* bare Ir(111), surface Ir atom (bonded to 9 Ir, and to O of the adsorbate; level with the adsorbate-free surface's top heavy atom) beside intact adsorbed COS, coverage 0.98 per nm²: r2SCAN on r2SCAN+rVV10 geometries (remark: at best metastable, as a reacted form is lower) Bader effective charge of iridium in the ground state 0.13 e, net Bader charge of the core-ionized iridium atom, core-hole charge included -0.03 e
* one Ir atom on free-standing monolayer 1H-MoS2 with O in place of one S of the upper face, where it lands from below: r2SCAN+rVV10 net Bader charge of Ir 0.19 e, Hirshfeld magnetic moment of Ir 0.55 μB, total spin moment of the cell 1 μB, shortest Ir–S interatomic distance 2.22 angstrom, shortest Ir–Mo interatomic distance 2.67 angstrom
* Ir interstitial in a-WN, geometry-optimized from the largest cavities, site average: r2SCAN meta-GGA (remark: a learned potential made the glass) Bader charge of Ir at rest -0.21 e, Bader atomic volume of Ir in the relaxed resting position 16.9 Å³, μ(Ir) at the equilibrium site 0.0 μB, shortest Ir–X distance (X = any atom), relaxed geometry 2.11 angstrom
* gaseous tris(acetylacetonato)iridium (Ir(acac)3), Ir atom (bonded to 6 O), molecule in isolation: r2SCAN on r2SCAN+rVV10 geometries Bader effective charge of iridium in the ground state 1.57 e, net Bader charge of the core-ionized iridium atom, core-hole charge included 1.53 e
* Ir/1H-WS2 free-standing monolayer with one S2 double vacancy, both S atoms of a column removed (one Ir atom), at the relaxed adatom position: r2SCAN+rVV10 net Bader charge of Ir -0.40 e, Hirshfeld magnetic moment of Ir 0.79 μB, total spin moment of the cell 1 μB, shortest Ir–W interatomic distance 2.54 angstrom
* one Ir atom on free-standing monolayer 1T-ZrS2 with one S vacancy in the upper face, where it lands from below: r2SCAN+rVV10 net Bader charge of Ir -0.48 e, shortest Ir–S interatomic distance 2.30 angstrom, shortest Ir–Zr interatomic distance 2.71 angstrom
* Au [Fm-3m, #225], Au-site Ir at the energy barrier top for 1/6[11-2] shear on (111): r2SCAN meta-GGA Bader charge of Ir at the site nearest the fault plane 0.00 e, d_NN(Ir), site closest to fault plane 2.814 angstrom, QTAIM charge of Ir at a site remote from the fault 0.00 e, nearest-neighbor distance of Ir far from the fault 2.872 angstrom, V_rel (far from the fault) -3.8 Å³
* Ir interstitial in a-Ta75Si25, geometry-optimized from the largest cavities, site average: r2SCAN meta-GGA (remark: a learned potential made the glass) Bader charge of Ir at rest -2.02 e, Bader atomic volume of Ir in the relaxed resting position 21.0 Å³, μ(Ir) at the equilibrium site 0.0 μB, shortest Ir–X distance (X = any atom), relaxed geometry 2.37 angstrom
* isolated Ir atom on defective free-standing ML 1H-MoTe2 (one V_Te, upper Te sublayer), initial adsorption site, atom arriving from below: r2SCAN+rVV10 net Bader charge of Ir -0.52 e, Hirshfeld magnetic moment of Ir 0.42 μB, total spin moment of the cell 1 μB, shortest Ir–Te interatomic distance 2.47 angstrom, shortest Ir–Mo interatomic distance 2.76 angstrom
* one Ir atom on free-standing nanoporous graphene with a pore made by removing one carbon hexagon, its 6 rim atoms replaced by O, at the relaxed adatom position: r2SCAN+rVV10 net Bader charge of Ir 0.04 e, Hirshfeld magnetic moment of Ir 0.98 μB, total spin moment of the cell 1 μB, shortest Ir–C interatomic distance 2.00 angstrom